Computed values

The initial uptake of bis(ethylcyclopentadienyl)ruthenium after the inhibitor aniline (100 Pa; a full layer wherever it stays) on bare Co(0001) versus methylated amorphous SiO2 (a model of SiOCH), with 2.8 Si-CH3 and 1.4 OH per nm² (at 10 Pa precursor) was studied in transition-state theory on optB88-vdW//r2SCAN+rVV10 (no better than guessing on published processes) (remark: r2SCAN+rVV10 missed its lab check on sticking probabilities; first steps on ideal surfaces, not a film's selectivity; one patch of a glass that a learned potential made; the slab may have a lower form; this approach missed its lab check on selectivity; uptake on Co(0001) may be too high; uptake on SiOCH is rough), where its log10 of the uptake rate ratio of Co(0001) to SiOCH at 250 °C equals 10.1 and its log10 of the uptake rate ratio of Co(0001) to SiOCH at 350 °C equals 7.7.